First-principles data

With PBEsol on r2SCAN+rVV10 geometries, we obtain for a free-standing (110) film of 6 cation layers cut from tetragonal (P42/nmc) ZrO2 (indexed on a 3.6 × 3.6 × 5.2 Å cell, with 2 NH3 taken up on each face per 26 Å² cell) (remark: not checked against measurements; it may have no barrier to the lower form; only metastable) a surface energy (mean of both faces, relative to the crystal and free NH3 at 0 K) of 0.7 J/m2, a ΔE vs. bulk m-phase (P21/c) and free NH3 at 0 K of 280.1 meV per cation and an adsorption energy per NH3 relative to the bare film (negative if favorable) of -0.902 eV. With r2SCAN on r2SCAN+rVV10 geometries, we obtain for a t-Hf0.5Zr0.5O2 (110) slab in vacuum (P42/nmc, 6 cation layers) (3 H2O adsorbed on each side of the slab per 26 Å² cell, Hf and Zr on alternating planes, indexed to a 3.6 × 3.6 × 5.2 Å bulk cell) (remark: the same calculation in r2SCAN+rVV10 missed its lab check) a surface energy (mean of both faces, relative to the crystal and free H2O at 0 K) of -0.6 J/m2 and an adsorption energy per H2O relative to the bare film (negative if favorable) of -1.373 eV. With r2SCAN on r2SCAN+rVV10 geometries, we obtain for an unsupported 8-cation-layer HfO2 (-101) slab cleaved from the monoclinic P21/c phase (with 3 adsorbed HF per face in a 35 Å² surface unit cell) (remark: not checked against measurements) a surface energy (mean of both faces, relative to the crystal and free HF at 0 K) of -1.1 J/m2, a ΔE vs. bulk m-phase (P21/c) and free HF at 0 K of -285.4 meV per cation and an adsorption energy per HF relative to the bare film (negative if favorable) of -1.927 eV.